Simulation summary

## bare Ru(0001) substrate, ordered monolayer of the carboxylic acid C7H6O2 (R-COOH → RCOO* + ½ H2, R = phenyl), 1-molecule cell, 3.17 molecules/nm²
r2SCAN+rVV10 on rev-vdW-DF2 geometries results
remark: not checked against measurements
reaction energy per molecule (from the uncoated surface and the gas, negative if favourable): -1.78 eV
work function of the uncoated surface: 5.17 eV

## bare Co(0001) substrate, ordered monolayer of the phosphonic acid C8H19O3P (R-PO(OH)2 → RPO3H* + ½ H2, R = octyl), 1-molecule cell, 3.17 molecules/nm²
r2SCAN+rVV10 on rev-vdW-DF2 geometries results
remark: not checked against measurements
reaction energy per molecule (from the uncoated surface and the gas, negative if favourable): -2.34 eV
work function of the uncoated surface: 5.11 eV

## bare W(110) substrate, ordered monolayer of the thiol C6H5F9S (R-SH → RS* + ½ H2, R = 1H,1H,2H,2H-perfluorohexyl), 1-molecule cell, 2.83 molecules/nm²
rev-vdW-DF2 results
remark: not checked against measurements
reaction energy per molecule (from the uncoated surface and the gas, negative if favourable): -2.83 eV
reaction energy per area (from the uncoated surface and the gas, negative if favourable): -8.0 eV/nm²
work function of the uncoated surface: 5.11 eV

## bare Mo(110) substrate, ordered monolayer of the carboxylic acid C13H26O2 (R-COOH → RCOO* + ½ H2, R = dodecyl), 2-molecule cell, 4.09 molecules/nm²
BEEF-vdW on rev-vdW-DF2 geometries results
remark: not checked against measurements; a carboxylate has bent over, and binds through its carbon too
reaction energy per molecule (from the uncoated surface and the gas, negative if favourable): -2.39 eV

## bare Cu(100) substrate, ordered monolayer of the amine C18H39N (R-NH2 → RNH2*, R = octadecyl), 2-molecule cell, 5.26 molecules/nm²
r2SCAN+rVV10 on rev-vdW-DF2 geometries results
remark: not checked against measurements; not every molecule is bonded to the surface
reaction energy per molecule (from the uncoated surface and the gas, negative if favourable): -2.25 eV

## bare α-Al2O3(0001), ordered monolayer of the sulfonic acid C4H10O3S (R-SO3H → RSO3* + H*, R = butyl, H* on a surface anion), 5.11 molecules per nm², 1 per cell
BEEF-vdW on rev-vdW-DF2 geometries results
remark: not checked against measurements
reaction energy per molecule (from the uncoated surface and the gas, negative if favourable): -2.14 eV

## pristine anatase TiO$_{2}$(101), ordered monolayer of the phosphonic acid C12H27O3P (R-PO(OH)2 → RPO3H* + H*, R = dodecyl, H* on a surface anion), 2-molecule cell, 3.45 molecules/nm²
BEEF-vdW on rev-vdW-DF2 geometries results
remark: not checked against measurements
reaction energy per molecule (from the uncoated surface and the gas, negative if favourable): -2.39 eV

## bare rutile SnO2(110), ordered monolayer of the phosphonic acid C18H39O3P (R-PO(OH)2 → RPO3H* + H*, R = octadecyl, H* on a surface anion), 2-molecule cell, 4.66 molecules/nm²
rev-vdW-DF2 results
remark: not checked against measurements; sensitive to the slab's thickness; not every molecule is bonded to the surface; protons moved, so the layer isn't quite the equation's product
reaction energy per molecule (from the uncoated surface and the gas, negative if favourable): -3.99 eV
reaction energy per area (from the uncoated surface and the gas, negative if favourable): -18.6 eV/nm²

## bare Au(111) substrate, ordered monolayer of the phosphonic acid C6H7O3P (R-PO(OH)2 → RPO3H* + ½ H2, R = phenyl), 2-molecule cell, 4.58 molecules/nm²
BEEF-vdW on rev-vdW-DF2 geometries results
remark: not checked against measurements; without the herringbone reconstruction
reaction energy per molecule (from the uncoated surface and the gas, negative if favourable): -0.26 eV
work function of the uncoated surface: 5.38 eV

## bare monoclinic HfO2(001), ordered monolayer of the phosphonic acid C11H25O4P (R-PO(OH)2 → RPO3H* + H*, R = 11-hydroxyundecyl, H* on a surface anion), 2.53 molecules per nm², 2 per cell
r2SCAN+rVV10 on rev-vdW-DF2 geometries results
remark: not checked against measurements; protons moved, so the layer isn't quite the equation's product; includes a rearrangement of the surface
reaction energy per molecule (from the uncoated surface and the gas, negative if favourable): -5.14 eV

## bare wurtzite ZnO(10-10), ordered monolayer of the thiol C4H10S (R-SH → RS* + H*, R = butyl, H* on a surface anion), 2-molecule cell, 3.98 molecules/nm²
optB88-vdW on rev-vdW-DF2 geometries results
remark: not checked against measurements
reaction energy per molecule (from the uncoated surface and the gas, negative if favourable): -2.29 eV

## β-phase Si$_{3}$N$_{4}$(0001) (areal densities: OH 6.0 nm⁻², NH 6.0 nm⁻²), ordered monolayer of the silanetriol C6H8O3Si (O-H* + R-Si(OH)3 → O-Si(OH)2R* + H2O, R = phenyl), 1-molecule cell, 2 molecules/nm²
optB88-vdW on rev-vdW-DF2 geometries results
remark: not checked against measurements; the silanes aren't cross-linked
reaction energy per molecule (from the uncoated surface and the gas, negative if favourable): -1.22 eV

## pristine m-WO$_{3}$(001), ordered monolayer of the sulfonic acid C8H18O3S (R-SO3H → RSO3* + H*, R = octyl, H* on a surface anion), 2-molecule cell, 3.69 molecules/nm²
r2SCAN+rVV10 on rev-vdW-DF2 geometries results
remark: not checked against measurements
reaction energy per molecule (from the uncoated surface and the gas, negative if favourable): -1.96 eV

## bare Cu2O(111), ordered monolayer of the phosphonic acid C6H2F5O3P (R-PO(OH)2 → RPO3H* + H*, R = pentafluorophenyl, H* on a surface anion), 2.15 molecules per nm², 2 per cell
r2SCAN+rVV10 on rev-vdW-DF2 geometries results
remark: not checked against measurements; a non-stoichiometric surface may be more stable; a proton has passed between the heads, so the equation gives their average form; includes a rearrangement of the surface
reaction energy per molecule (from the uncoated surface and the gas, negative if favourable): -2.88 eV

## pristine m-ZrO$_{2}$($\bar{1}$11), ordered monolayer of the carboxylic acid C13H26O2 (R-COOH → RCOO* + H*, R = dodecyl, H* on a surface anion), 2-molecule cell, 4.51 molecules/nm²
r2SCAN+rVV10 on rev-vdW-DF2 geometries results
remark: not checked against measurements
reaction energy per molecule (from the uncoated surface and the gas, negative if favourable): -3.06 eV

## adsorbate-free TiN(100), ordered monolayer of the thiol C11H24S (R-SH → RS* + ½ H2, R = undecyl), 1-molecule cell, 3.74 molecules/nm²
BEEF-vdW on rev-vdW-DF2 geometries results
remark: not checked against measurements
reaction energy per molecule (from the uncoated surface and the gas, negative if favourable): -1.31 eV
work function of the uncoated surface: 3.15 eV

## 2×1 reconstruction of Si(100) with one H at each end of every dimer, ordered monolayer of the alkyne C20H38 (Si-H* + R-C≡CH → Si-CH=CHR*, R = octadecyl), 2-molecule cell, 3.38 molecules/nm²
rev-vdW-DF2 results
remark: not checked against measurements
reaction energy per molecule (from the uncoated surface and the gas, negative if favourable): -3.48 eV
reaction energy per area (from the uncoated surface and the gas, negative if favourable): -11.8 eV/nm²

## bare Ta(110) substrate, ordered monolayer of the phosphonic acid C12H27O3P (R-PO(OH)2 → RPO3* + H2, R = dodecyl), 2-molecule cell, 3.72 molecules/nm²
BEEF-vdW on rev-vdW-DF2 geometries results
remark: not checked against measurements
reaction energy per molecule (from the uncoated surface and the gas, negative if favourable): -4.45 eV
work function of the uncoated surface: 5.01 eV

## bare Ni(111) substrate, ordered monolayer of the thiol C2H6S (R-SH → RS* + ½ H2, R = ethyl), 1-molecule cell, 3.85 molecules/nm²
r2SCAN+rVV10 on rev-vdW-DF2 geometries results
remark: not checked against measurements
reaction energy per molecule (from the uncoated surface and the gas, negative if favourable): -1.91 eV
work function of the uncoated surface: 5.01 eV

## bare Ir(111) substrate, ordered monolayer of the carboxylic acid C19H38O2 (R-COOH → RCOO* + ½ H2, R = octadecyl), 1-molecule cell, 5.24 molecules/nm²
optB88-vdW on rev-vdW-DF2 geometries results
remark: not checked against measurements; a thicker slab probably binds a little more strongly
reaction energy per molecule (from the uncoated surface and the gas, negative if favourable): -2.77 eV